Computed values

According to PBEsol, the band of the antisymmetric Ge-H stretch of GeH3 bonded to Ge (4 modes per cell) at the reacting site after the step Ge2H6(g) → GeH3* + GeH3* (at neighbouring atoms of two dimers in one row (bare Ge and bare Ge)) on otherwise H-covered Si(001)-2×1 (2.4 nm² cell) (remark: the product may have lower forms) has a harmonic wavenumber (intensity-weighted mean) of 2081 cm-1.